Simulation summary

ordered ZnS0.5Te0.25Se0.25 in I-4 (superlattice with 1/1 periodicity) was studied in PBEsol+D3(BJ), where its theoretical bandgap equals 1.3 eV.
Within DFT-HSE06, the silver scandium sulfide AgScS2 in I-42d is found to have a theoretical bandgap of 2.9 eV.
MgSc2O in R-3m was studied in DFT-r2SCAN, where its theoretical bandgap equals 0.0 eV.
Within DFT-HSE06, MgNd2CoCd intermetallic in P4/mmm is found to have a theoretical bandgap of 0.0 eV.